GaN(0001), with three F for every four top Ga atoms, ligand transfer F* + SiCl4 → Cl* + SiFCl3, which hands Cl to a top Ga atom (originally bonded to 3 N and 3 F), 1.40 nm² cell
functional: r2SCAN+rVV10
remark: other bonds change too; the polar slab has an unscreened field
product-state length of the new Cl-Ga bond: 2.34 Å

GaF3(01-12) surface with one added formula unit of GaF3, ligand transfer F* + SiCl4 → Cl* + SiFCl3, which hands Cl to the added Ga atom (originally bonded to 6 F), 2.01 nm² cell
functional: r2SCAN+rVV10
remark: the product has a lower form
product-state length of the new Cl-Ga bond: 2.40 Å